amorphous SiO2 with 4.1 OH per nm², reaction O-H* + RuO4 → O-RuO3(OH)* at a full inhibitor layer of butyl(dimethylamino)dimethylsilane (bound by SiMe2(nBu)(NMe2) + H* → SiC6H15* + C2H7N; 2.1 per nm²), less one molecule per cell,, 1.45 nm² cell | optB88-vdW//r²SCAN+rVV10 (remark: not checked against measurements; one patch of a glass that a learned potential made; the slab has a lower form) | transition-state energy (relative to the separated reactants): 0.94 eV | activation barrier (from the adsorbed state): 1.53 eV | shift of the transition-state energy by the inhibitor (inhibited less uninhibited surface, each at its best site): 0.41 eV | reaction energy (from the separated reactants to the adsorbed products): 0.80 eV